wurtzite AlN (space group P63mc), interstitial N next to interstitial N, charge +1, spin 1/2, about C1 symmetry, nucleus: N with 2 N at 1.34 to 1.40 Å and 2 Al at 1.81 to 2.28 Å, part of the defect and with the most spin; hybrid DFT (HSE06); ¹⁴N HFC principal value A_ii (lowest in magnitude): -3.70 MHz; ¹⁴N A-tensor eigenvalue of intermediate magnitude: -4.57 MHz; ¹⁴N hyperfine A-tensor eigenvalue with the largest absolute value: 74.4 MHz; part of the ¹⁴N hyperfine constant a_iso due to core-electron spin polarization: -26.0 MHz